First-principles data

We ran GFN1-xTB (tight binding) on hexagonal boron nitride (P-6m2, No. 187) ((0001) in-plane biaxial strain of +3%, no out-of-plane cell relaxation) (remark: doubtful) and found that its directional harmonic mean hole mass ⟨1/m_h*⟩⁻¹ is 1.964 mₑ.
We ran revPBE on tetragonal LaYGa2O6 (P4/mmm, No. 123) and found that its directional harmonic mean hole mass ⟨1/m_h*⟩⁻¹ is 0.859 mₑ.